formula  case  functional  remark  common logarithm of the net per-site reaction rate in s⁻¹ at 150 °C, competition from other reactions ignored  common logarithm of the net per-site reaction rate in s⁻¹ at 250 °C, competition from other reactions ignored  common logarithm of the net per-site reaction rate in s⁻¹ at 350 °C, competition from other reactions ignored
non-crystalline HfO2 with 6.7 surface OH groups per square nanometer  reaction O-H* + HfCpCl3 → O-HfCl3* + CpH (HfCpCl3 = trichloro(cyclopentadienyl)hafnium) at a full inhibitor layer of aniline (bound by aniline + OH* → C6H6N* + H2O; 4.2 per nm²), less one molecule per cell,, A = 1.19 nm², P = 10 Pa  transition-state theory on r2SCAN+rVV10  not checked against measurements; one patch of a glass that a learned potential made; with estimated vibrations  -9.3  -7.9  -7.0
pristine Cu(111)  reaction HfCp(OMe)3 → Hf(C5H5)(OMe)2* + OMe* (HfCp(OMe)3 = (cyclopentadienyl)trimethoxohafnium) at a full inhibitor layer of butanethiol (bound by BuSH → C4H9S* + ½ H2; 6.1 per nm²), A = 1.48 nm², P = 10 Pa  transition-state theory on rev-vdW-DF2//r2SCAN+rVV10  not checked against measurements; a surface atom is drawn up, over an unknown barrier; from a constrained structure, not a true saddle; the final products' energy is unknown; with estimated vibrations  -47.8  -39.4  -33.7